compound	space group	case	functional	remark	result
ZrHfO4	Cmmm, orthorhombic	Ba-on-Zr substitution (Ba_Zr)	DD-RSH-CAM	this charge state isn't settled	nearest-neighbour distance d_NN of Ba (neighbour: O), charge +2 2.36 angstrom; off-center distance of the Ba dopant, charge state +2 0.57 angstrom; nearest-neighbour distance d_NN of Ba (neighbour: O), charge -1 2.39 angstrom; off-center distance of the Ba dopant, charge state -1 0.44 angstrom; nearest-neighbour distance d_NN of Ba (neighbour: O), charge -2 2.40 angstrom; off-center distance of the Ba dopant, charge state -2 0.31 angstrom
rhombohedral GaInZnO4	R3m, rhombohedral	Ba-on-Zn substitution (Ba_Zn)	DD-RSH-CAM	this charge state isn't settled	nearest-neighbour distance d_NN of Ba (neighbour: O), charge +2 2.35 angstrom; off-center distance of the Ba dopant, charge state +2 1.00 angstrom